First-principles data

According to rev-vdW-DF2//r2SCAN+rVV10, the etch step Cl2(g) → Cl (on a further Si) + Cl (on a further Si), with the surface's Si-Si and Si-Si and Si-H parted (the first reaction of Cl2 near the Si-Si back bond of (*Si)2SiCl2; once the site has reacted with 1 HCl) on Si(111) whose top-layer Si atoms each carry one H (A = 1.15 nm² per surface cell) (remark: not checked against measurements) has an adsorption energy before reaction (negative if bound) of -0.26 eV and a reaction energy (from the separated reactants to the product) of -0.96 eV. According to RPBE//r2SCAN+rVV10, the etch step (*O)SiF3 + HBr(g) → *OH + SiBrF3(g) (HBr breaking the last Si-O back bond; once the site has reacted with 2 HF) on OH-functionalized amorphous SiO2 at 4.1 OH/nm² (Si site with initial Si-F bond lengths of 1.56, 1.57 and 1.57 Å and Si-O of 1.60 Å, cleavage of the 1.60 Å bond, 1.45 nm² surface cell) (remark: not checked against measurements; one patch of a glass that a learned potential made; one site of one small amorphous model; the surface is metastable, as it has a lower form) has an adsorption energy before reaction (negative if bound) of 0.01 eV, a reaction energy (from the separated reactants to the separated products) of 0.13 eV, a reaction energy (from the separated reactants to the separated products, at the best site found) of 0.04 eV and a reaction energy (from the separated reactants to the adsorbed products, before desorption) of 0.19 eV. At the ωB97M-V//r2SCAN+rVV10 level, the etch step (*Ge)2(*SiH)GeF + HF(g) → (*Ge)2GeF2 + *SiH2 (HF breaking the Ge-Si dimer bond) on H-terminated Si0.5Ge0.5(100)-(2×1) surface with one H per dimer atom (A = 1.22 nm² per surface cell) (remark: not checked against measurements; one random arrangement of the alloy) shows an adsorption energy before reaction (negative if bound) of -0.45 eV and a reaction energy (from the separated reactants to the product) of -0.85 eV.